- Os2ReZr6(0 2 1) (Cmcm, #63): r²SCAN work function Φ 3.34 eV
- AgPdAuO4 (Pmc21): r²SCAN E_form -0.28 eV per atom
- VS (P6_3/mmc, #194): Boltzmann equation in the hybrid HSE06 (remark: without scattering by spins) ratio of maximum to minimum directional lattice thermal conductivity at room temperature from the Boltzmann transport equation with HSE06 1.13, smallest principal value of the HSE06 BTE lattice thermal conductivity tensor at room temperature 24.02 W m-1 K-1, orientationally averaged κ_ph at room temperature from the BTE with HSE06 force constants 25.07 W m-1 K-1
- TiNiNa2O4(2 0 -1) (C2/c, #15): r2SCAN+U E_surf 0.76 J m-2
- Cu3GeTaNb2O11 (C2/c, #15): r²SCAN E_form -2.12 eV per atom
- AlZn2NaTe4 (I-42m, #121), temperature: 900, bands: hse06, doping: 19: Boltzmann transport with scattering in proportion to the density of states (r2SCAN's bands fitted to HSE06's, with spin-orbit coupling) S (n_e = 10¹⁹ cm⁻³, T = 900 K, τ⁻¹ ∝ DOS) -157 μV K⁻¹, p-type Seebeck coefficient S (10¹⁹ cm⁻³, 900 K, DOS-proportional scattering) 374 μV K⁻¹
- Cd3Te2S (P31m, #157): G₀W₀@r2SCAN (with r2SCAN's spin-orbit coupling added) minimum vertical band gap from one-shot GW with spin-orbit coupling 1.18 eV, calculated E_g,dir − E_g (G0W0+SOC) 0.00 eV
- ZnCdSb4 (P4_1, #76), temperature: 300: r2SCAN+rVV10 r2SCAN BTE lattice thermal conductivity along c at room temperature 3.11 W m-1 K-1